First-principles data

r2SCAN predicts that an O atom (bonded to 1 In and 3 Zn; 3.94 Å from the defect) at an O vacancy holding one H (charge +1; as H on metal; the missing O was bonded to 1 Ga and 2 Zn; nearest metals Zn at 2.1 Å, Ga at 2.2 Å, Zn at 2.5 Å, Zn at 3.3 Å and Ga at 3.8 Å) in a-InGaZnO4 at a low density of 5.53 g/cm³ (remark: such values missed their lab check; a learned potential made the glass; includes a lasting rearrangement of the glass) has a quadrupole coupling C_Q of ¹⁷O of 1.74 MHz and a field-gradient asymmetry η of 0.65.